DFT results

BaAg2GeSSe3 (P1), neutral Ag vacancy (site 1 of 2), 32-atom cell, from the pure elements by HSE06 (remark: doubtful: it includes the strain energy of another functional's geometry) => energy of formation 0.8 eV
KHg2AlS4 (I222, #23), neutral K_i defect, 32-atom host supercell, chemical potentials taken from the elemental phases by mBEEF (remark: doubtful: it includes the strain energy of another functional's geometry) => energy of formation -0.2 eV
Mg2YAg (Cmcm, #63), neutral Va_Mg defect, 32-atom host supercell, chemical potentials taken from the elemental phases by r2SCAN+SOC (remark: doubtful: it includes the strain energy of another functional's geometry) => energy of formation 1.6 eV
FrMnBr3 (P63/mmc, #194), neutral Va_Fr defect, 30-atom host supercell, chemical potentials taken from the elemental phases by PBEsol (remark: not the ground state) => energy of formation 3.4 eV
In5GaN4As2 (Cm), neutral Li interstitial, 24-atom cell, from the pure elements by r2SCAN => energy of formation 0.0 eV
TaNbWMo (Cmm2), neutral Ta-on-W antisite, 36-atom cell, from the pure elements by OFR2 (remark: doubtful: it includes the strain energy of another functional's geometry) => energy of formation 0.0 eV
FeCo2Al4 (I4/mmm, #139), neutral Co_Al defect, 28-atom host supercell, chemical potentials taken from the elemental phases by PBEsol => energy of formation 1.6 eV
Sr3Pd7Si2 (C2/m, #12), neutral Sr_i defect, 36-atom host supercell, chemical potentials taken from the elemental phases by PET-OMat-S (machine-learned potential) => energy of formation 3.9 eV